DFT results

ordered Al0.75In0.25P (P-43m) (under biaxial strain of +1% in the (001) plane) was studied in SevenNet-l3i5 (machine-learned potential), where its strain energy per atom equals 1.440 meV atom⁻¹ and its average in-plane stress (σxx + σyy)/2 (tensile > 0) equals 1.037 GPa.
PtNiSi2 (Pmc21) (uniaxial [010] strain of -1.2%) was studied in PBE, where its V/N equals 13.8 Å³/atom.